Computed values

DFT-r2SCAN predicts that ScRhAu2 (P4/mmm) has a bare intraband plasma frequency ħω_p of 3.00 eV, a minimum unscreened plasma energy over polarizations of 2.63 eV, an energy of the lowest plasmon mode of 10.25 eV, a solar absorptance at zero transmittance of 40 %, a visible light transmittance of a 10 nm film of 12 % and a width of the photon-energy range with hyperbolic dispersion of 0.00 eV.
DFT-r2SCAN gives Hf₆ZnBi₂ (P-62m, hexagonal) a bare intraband plasma frequency ħω_p of 2.71 eV, a minimum unscreened plasma energy over polarizations of 1.74 eV, an energy of the lowest plasmon mode of 17.45 eV, a solar absorptance at zero transmittance of 48 %, a visible light transmittance of a 10 nm film of 22 % and a width of the photon-energy range with hyperbolic dispersion of 0.00 eV.
DFT-r2SCAN gives Ba₂Pd₄Ga₃Sn (P-4m2, tetragonal) a bare intraband plasma frequency ħω_p of 4.30 eV, a minimum unscreened plasma energy over polarizations of 2.71 eV, an energy of the lowest plasmon mode of 11.10 eV, a plasmonic quality factor −ε1/ε2 at 633 nm of 0.95, a solar absorptance at zero transmittance of 32 % and a visible light transmittance of a 10 nm film of 40 %.
DFT-r2SCAN gives Zr3NiIr2Ga2Al (Amm2) a bare intraband plasma frequency ħω_p of 3.56 eV, a minimum unscreened plasma energy over polarizations of 1.58 eV, an energy of the lowest plasmon mode of 16.89 eV, a solar absorptance at zero transmittance of 44 %, a visible light transmittance of a 10 nm film of 18 % and a width of the photon-energy range with hyperbolic dispersion of 0.08 eV.
DFT-r2SCAN gives MnCoNiSi (F-43m, cubic) a bare intraband plasma frequency ħω_p of 6.08 eV, an energy of the lowest plasmon mode of 1.41 eV, an above-plasmon transparency window width of 0.00 eV, a solar absorptance at zero transmittance of 48 %, a visible light transmittance of a 10 nm film of 25 % and a mean imaginary part of the interband dielectric function from 800 to 2500 nm of 1.6.
DFT-r2SCAN predicts that TaRu7 (P-6m2) has a bare intraband plasma frequency ħω_p of 5.80 eV, a minimum unscreened plasma energy over polarizations of 5.32 eV, an energy of the lowest plasmon mode of 11.14 eV, a plasmonic quality factor −ε1/ε2 at 633 nm of 0.22, a solar absorptance at zero transmittance of 29 % and a visible light transmittance of a 10 nm film of 9 %.
DFT-r2SCAN gives Sc₄SbS₂ (Cmcm, orthorhombic) a bare intraband plasma frequency ħω_p of 2.12 eV, a minimum unscreened plasma energy over polarizations of 1.79 eV, an energy of the lowest plasmon mode of 17.24 eV, a solar absorptance at zero transmittance of 50 %, a visible light transmittance of a 10 nm film of 40 % and a width of the photon-energy range with hyperbolic dispersion of 0.00 eV.
DFT-r2SCAN predicts that Rh2VAl (I4/mmm) has a bare intraband plasma frequency ħω_p of 4.40 eV, a minimum unscreened plasma energy over polarizations of 2.59 eV, an energy of the lowest plasmon mode of 17.61 eV, a solar absorptance at zero transmittance of 42 %, a visible light transmittance of a 10 nm film of 15 % and a width of the photon-energy range with hyperbolic dispersion of 0.00 eV.
DFT-r2SCAN predicts that Cu₂Au₆Zn (C2/m, monoclinic) has a bare intraband plasma frequency ħω_p of 7.52 eV, a minimum unscreened plasma energy over polarizations of 6.52 eV, a plasmonic quality factor −ε1/ε2 at 633 nm of 2.3, a solar absorptance at zero transmittance of 21 %, a visible light transmittance of a 10 nm film of 46 % and a width of the photon-energy range with hyperbolic dispersion of 0.00 eV.
DFT-r2SCAN predicts that AgZn₆Ga (R-3, rhombohedral) has a bare intraband plasma frequency ħω_p of 6.95 eV, a minimum unscreened plasma energy over polarizations of 6.79 eV, an energy of the lowest plasmon mode of 12.11 eV, a plasmonic quality factor −ε1/ε2 at 633 nm of 0.87, a solar absorptance at zero transmittance of 20 % and a visible light transmittance of a 10 nm film of 9 %.
DFT-r2SCAN predicts that ScZrAu₂Ga₂ (P-6m2, hexagonal) has a bare intraband plasma frequency ħω_p of 3.19 eV, a minimum unscreened plasma energy over polarizations of 2.87 eV, an energy of the lowest plasmon mode of 13.28 eV, a solar absorptance at zero transmittance of 49 %, a visible light transmittance of a 10 nm film of 25 % and a width of the photon-energy range with hyperbolic dispersion of 0.00 eV.
DFT-r2SCAN predicts that YTiGe4 (Amm2) has a bare intraband plasma frequency ħω_p of 3.70 eV, a minimum unscreened plasma energy over polarizations of 1.92 eV, an energy of the lowest plasmon mode of 16.95 eV, a solar absorptance at zero transmittance of 43 %, a visible light transmittance of a 10 nm film of 20 % and a width of the photon-energy range with hyperbolic dispersion of 0.00 eV.
DFT-r2SCAN gives Hf₅GaSb₃ (P6₃/mcm, hexagonal) a bare intraband plasma frequency ħω_p of 2.41 eV, a minimum unscreened plasma energy over polarizations of 2.27 eV, an energy of the lowest plasmon mode of 18.51 eV, a plasmonic quality factor −ε1/ε2 at 633 nm of 0.07, a solar absorptance at zero transmittance of 42 % and a visible light transmittance of a 10 nm film of 23 %.
r2SCAN+rVV10 predicts that Ba₁₀As₄O₃ (I4/mmm, tetragonal) has a bare intraband plasma frequency ħω_p of 2.19 eV, a minimum unscreened plasma energy over polarizations of 1.16 eV, an energy of the lowest plasmon mode of 1.25 eV, an above-plasmon transparency window width of 0.00 eV, a solar absorptance at zero transmittance of 68 % and a visible light transmittance of a 10 nm film of 61 %.
DFT-r2SCAN gives Sc4Ge2O (I4/mmm) a bare intraband plasma frequency ħω_p of 2.59 eV, a minimum unscreened plasma energy over polarizations of 2.28 eV, an energy of the lowest plasmon mode of 9.37 eV, a solar absorptance at zero transmittance of 55 %, a visible light transmittance of a 10 nm film of 29 % and a width of the photon-energy range with hyperbolic dispersion of 0.00 eV.
DFT-r2SCAN predicts that Cu₅ZnSi (Cmcm, orthorhombic) has a bare intraband plasma frequency ħω_p of 5.94 eV, a minimum unscreened plasma energy over polarizations of 5.13 eV, an energy of the lowest plasmon mode of 14.90 eV, a plasmonic quality factor −ε1/ε2 at 633 nm of 0.42, a solar absorptance at zero transmittance of 32 % and a visible light transmittance of a 10 nm film of 22 %.
DFT-r2SCAN gives V2ZnAl (P4/mmm) a bare intraband plasma frequency ħω_p of 3.33 eV, a minimum unscreened plasma energy over polarizations of 2.84 eV, an energy of the lowest plasmon mode of 16.75 eV, a solar absorptance at zero transmittance of 46 %, a visible light transmittance of a 10 nm film of 15 % and a width of the photon-energy range with hyperbolic dispersion of 0.00 eV.
DFT-r2SCAN gives LaAgGaAl₂ (Imm2, orthorhombic) a bare intraband plasma frequency ħω_p of 4.03 eV, a minimum unscreened plasma energy over polarizations of 3.33 eV, an energy of the lowest plasmon mode of 13.23 eV, a solar absorptance at zero transmittance of 43 %, a visible light transmittance of a 10 nm film of 20 % and a width of the photon-energy range with hyperbolic dispersion of 0.00 eV.
DFT-r2SCAN gives Sc₂RuGaC (P4/mmm, tetragonal) a bare intraband plasma frequency ħω_p of 4.77 eV, a minimum unscreened plasma energy over polarizations of 4.45 eV, an energy of the lowest plasmon mode of 16.19 eV, a plasmonic quality factor −ε1/ε2 at 633 nm of 0.03, a solar absorptance at zero transmittance of 47 % and a visible light transmittance of a 10 nm film of 28 %.
r2SCAN+rVV10 gives BiSn4Te5 (I4/m) a bare intraband plasma frequency ħω_p of 4.05 eV, an energy of the lowest plasmon mode of 5.51 eV, a plasmonic quality factor −ε1/ε2 at 633 nm of 0.76, a solar absorptance at zero transmittance of 29 %, a visible light transmittance of a 10 nm film of 14 % and a width of the photon-energy range with hyperbolic dispersion of 0.00 eV.
DFT-r2SCAN gives IrCuIn₂ (Amm2, orthorhombic) a bare intraband plasma frequency ħω_p of 5.69 eV, a minimum unscreened plasma energy over polarizations of 3.78 eV, an energy of the lowest plasmon mode of 12.26 eV, a plasmonic quality factor −ε1/ε2 at 633 nm of 0.09, a solar absorptance at zero transmittance of 38 % and a visible light transmittance of a 10 nm film of 27 %.
DFT-r2SCAN predicts that Sr₄AgAuN (Cmcm, orthorhombic) has a bare intraband plasma frequency ħω_p of 2.67 eV, a minimum unscreened plasma energy over polarizations of 2.35 eV, an energy of the lowest plasmon mode of 6.46 eV, a solar absorptance at zero transmittance of 54 %, a visible light transmittance of a 10 nm film of 56 % and a width of the photon-energy range with hyperbolic dispersion of 0.00 eV.
DFT-r2SCAN predicts that La₄Pd₂Ga₅ (P2/m, monoclinic) has a bare intraband plasma frequency ħω_p of 3.46 eV, a minimum unscreened plasma energy over polarizations of 2.50 eV, an energy of the lowest plasmon mode of 12.60 eV, a plasmonic quality factor −ε1/ε2 at 633 nm of 0.41, a solar absorptance at zero transmittance of 37 % and a visible light transmittance of a 10 nm film of 29 %.
DFT-r2SCAN predicts that Pt₅Ge (P-1, triclinic) has a bare intraband plasma frequency ħω_p of 5.16 eV, a minimum unscreened plasma energy over polarizations of 4.69 eV, a plasmonic quality factor −ε1/ε2 at 633 nm of 0.41, a solar absorptance at zero transmittance of 33 %, a visible light transmittance of a 10 nm film of 21 % and a width of the photon-energy range with hyperbolic dispersion of 0.00 eV.
DFT-r2SCAN gives Y₅In₂Ge₂ (Cmce, orthorhombic) a bare intraband plasma frequency ħω_p of 2.21 eV, a minimum unscreened plasma energy over polarizations of 1.83 eV, an energy of the lowest plasmon mode of 13.53 eV, a solar absorptance at zero transmittance of 48 %, a visible light transmittance of a 10 nm film of 34 % and a width of the photon-energy range with hyperbolic dispersion of 0.00 eV.
r2SCAN+rVV10 predicts that BaSrPtSi (R3m) has a bare intraband plasma frequency ħω_p of 2.90 eV, a minimum unscreened plasma energy over polarizations of 1.19 eV, an energy of the lowest plasmon mode of 10.12 eV, a plasmonic quality factor −ε1/ε2 at 633 nm of 0.73, a solar absorptance at zero transmittance of 45 % and a visible light transmittance of a 10 nm film of 54 %.
DFT-r2SCAN predicts that Ni₂PdSn₄ (R-3m, rhombohedral) has a bare intraband plasma frequency ħω_p of 6.24 eV, a minimum unscreened plasma energy over polarizations of 4.26 eV, an energy of the lowest plasmon mode of 14.78 eV, a solar absorptance at zero transmittance of 36 %, a visible light transmittance of a 10 nm film of 19 % and a width of the photon-energy range with hyperbolic dispersion of 0.00 eV.
r2SCAN+rVV10 gives La6SbP3S2 (C2/m) a bare intraband plasma frequency ħω_p of 3.46 eV, a minimum unscreened plasma energy over polarizations of 3.32 eV, an energy of the lowest plasmon mode of 1.17 eV, an above-plasmon transparency window width of 0.00 eV, a solar absorptance at zero transmittance of 66 % and a visible light transmittance of a 10 nm film of 56 %.
DFT-r2SCAN predicts that SrCu₂Au₄ (I4/mmm, tetragonal) has a bare intraband plasma frequency ħω_p of 5.33 eV, a minimum unscreened plasma energy over polarizations of 4.94 eV, a plasmonic quality factor −ε1/ε2 at 633 nm of 0.89, a solar absorptance at zero transmittance of 34 %, a visible light transmittance of a 10 nm film of 32 % and a width of the photon-energy range with hyperbolic dispersion of 0.00 eV.
DFT-r2SCAN gives Ba₂Ag₃Zn₄In (P-4m2, tetragonal) a bare intraband plasma frequency ħω_p of 3.95 eV, a minimum unscreened plasma energy over polarizations of 3.12 eV, an energy of the lowest plasmon mode of 9.36 eV, a plasmonic quality factor −ε1/ε2 at 633 nm of 0.95, a solar absorptance at zero transmittance of 30 % and a visible light transmittance of a 10 nm film of 31 %.
DFT-r2SCAN predicts that La₃W₂N₆ (I4/mmm, tetragonal) has a bare intraband plasma frequency ħω_p of 3.45 eV, a minimum unscreened plasma energy over polarizations of 1.18 eV, an energy of the lowest plasmon mode of 1.73 eV, an above-plasmon transparency window width of 0.00 eV, a solar absorptance at zero transmittance of 58 % and a visible light transmittance of a 10 nm film of 69 %.
DFT-r2SCAN predicts that BaSrPtAu (P3m1, trigonal) has a bare intraband plasma frequency ħω_p of 4.18 eV, a minimum unscreened plasma energy over polarizations of 2.64 eV, an energy of the lowest plasmon mode of 7.97 eV, a plasmonic quality factor −ε1/ε2 at 633 nm of 0.38, a solar absorptance at zero transmittance of 52 % and a visible light transmittance of a 10 nm film of 54 %.